{"formula": "amorphous SiO2 with 4.1 Si-CH3 per nm²", "case": "(dimethylamino)trimethylsilane adsorbed, 1.45 nm² cell, gas at 10 Pa", "xc": "transition-state theory on optB88-vdW//r2SCAN+rVV10", "remark": "not checked against measurements; one patch of a glass that a learned potential made; the slab may have a lower form", "log10 of the equilibrium fractional coverage by the intact molecule, ignoring reactions (250 °C)": -5.7}